DFT results

According to PBE0, In on Hf's site next to Ti on Hf's site in monoclinic HfO2 (P21/c) (remark: the host may rearrange around In_Hf–Ti_Hf(+1); the host may rearrange around In_Hf(+1)) has a pairing energy (In$_{Hf}^{+}$ + Ti$_{Hf}^{0}$ -> (In$_{Hf}$-Ti$_{Hf}$)$^{+}$, energy cost of separating the pair) of 0.26 eV. At the DFT (r2SCAN) level, the (001) surface of Ta2Co2AlSb (I-42d) (ending in half a plane of Co over Ta2AlSb) shows a vacuum work function of 3.61 eV. At the hybrid DFT (HSE06) level, the (N$_{O}$–N$_{O}$) defect complex in anatase titania (remark: a level of N_O–N_O may be missing; shallow levels aren't counted) shows a lowest stable charge state of -2 e. At the r²SCAN+rVV10 with HSE06 band edges level, the point defect Co$_{In}$ in rhombohedral CdIn$_4$As$_4$S (#160) (site 3a at 0 0 0.2, in the growth that favours it most) shows a formation energy for E$_F$ in the middle of the band gap of 1.43 eV.